Simulation summary

r2SCAN gives Br at a vacancy trap on the N sublattice of MoN (Pnma) (Br coordinated by 6 Mo and 8 N) a net Bader charge of bromine of -0.65 e and a bromine atomic volume V from Bader partitioning of 14.9 Å^3.